ZnIn₃AsSe₄ (space group P1), neutral native Se interstitial (Seᵢ), 36-atom host supercell by DFT-HSE06 => maximum host-atom displacement 1.586 Å
lanthanum rhodium germanide (La₂Rh₃Ge) (space group R3̄m), neutral La-site vacancy (V_{La}), 24-atom cell, μ_i = μ_i(pure element) by DFT-PBEsol => energy of formation 1.9 eV